Calculated properties

CdInPSe [R3m] by r2SCAN meta-GGA → ion-clamped dielectric constant (r²SCAN) 8.17
KCuHfS3 [Cmcm] by r2SCAN meta-GGA → ion-clamped dielectric constant (r²SCAN) 6.53
Sn<sub>4</sub>TiGe<sub>3</sub>O<sub>12</sub> [R-3] by r2SCAN meta-GGA → ion-clamped dielectric constant (r²SCAN) 4.41
MgSrTe<sub>2</sub> [P2/m] by r2SCAN meta-GGA → ion-clamped dielectric constant (r²SCAN) 5.24
HfMgAc<sub>2</sub>S<sub>6</sub> [P2<sub>1</sub>/c] by r2SCAN meta-GGA → ion-clamped dielectric constant (r²SCAN) 6.36
Re<sub>2</sub>AgLiO<sub>8</sub> [I-4] by r2SCAN meta-GGA → ion-clamped dielectric constant (r²SCAN) 3.81
PbSr<sub>3</sub>Se<sub>3</sub>S [Pm-3m] by r2SCAN meta-GGA → ion-clamped dielectric constant (r²SCAN) 7.21
ordered Ge<sub>0.75</sub>Si<sub>0.25</sub>O<sub>2</sub> [P3<sub>1</sub>21] by r2SCAN meta-GGA → ion-clamped dielectric constant (r²SCAN) 2.79
MgSe [P6<sub>3</sub>/mmc] by r2SCAN meta-GGA → ion-clamped dielectric constant (r²SCAN) 4.64; vs measured: MgSe (rock salt, Fm-3m): electronic permittivity = 5.9
KTh2O2Te2Cl [P4/nmm] by r2SCAN meta-GGA → ion-clamped dielectric constant (r²SCAN) 6.27
orthorhombic InS [Pnnm] by r2SCAN meta-GGA → ion-clamped dielectric constant (r²SCAN) 8.87
Ba<sub>4</sub>Hf<sub>4</sub>O<sub>13</sub> [Immm] by r2SCAN meta-GGA → ion-clamped dielectric constant (r²SCAN) 4.34